O vacancy with added H and F near the interface of nitrided SiO2 on the polar faces of 4H-SiC, d = 0.9 Å into nitrided a-SiO₂, interface 1 (4H-SiC Si face, (0001)) by TASK (remark: one site in one model; one charge is only metastable; the same calculation in HSE06 missed its lab check) => E(+1/0) − EV in terms of the 4H-SiC valence band edge -0.99 eV
gaseous Co(acac)(CO), name: (acetylacetonato)(carbonyl)cobalt by ωB97X-D3(BJ) => ZPE correction 3.304 eV
amorphous In-Ga-Zn oxide (In:Ga:Zn = 1:4:1), O atom (bonded to 1 In, 1 Ga and 2 Zn; 2.92 Å from the defect) at an O vacancy holding two H (charge +2; as one H on metal and a hydroxyl; the missing O was bonded to 1 In, 1 Ga and 1 Zn; nearest metals Ga at 2.1 Å, Zn at 2.2 Å, In at 2.7 Å, Ga at 2.8 Å and Zn at 3.1 Å) by LAK on r2SCAN geometries (remark: such values missed their lab check; a learned potential made the glass) => ¹⁷O quadrupole coupling C_Q (eQV_zz/h) 1.59 MHz
amorphous 3:2:1 indium-gallium-zinc oxide, Ga atom (bonded to 4 O; to 5 O without the defect; 3.77 Å from the defect) at interstitial H (charge -1; as H on metal; nearest metals Zn at 1.7 Å, In at 2.0 Å, Ga at 3.0 Å, In at 3.3 Å and Zn at 3.4 Å) by r²SCAN (remark: not checked against measurements; a learned potential made the glass; usually not the lowest form at this charge; includes a lasting rearrangement of the glass; without the cell's charged background, about 0.2 eV higher per unit of positive charge; with the core hole its sign may differ) => Ga 1s binding energy shift without final-state effects, relative to the Ga average in the defect-free film -0.09 eV, initial-state Ga 1s core-level binding energy shift relative to the same atom in the defect-free structure 0.07 eV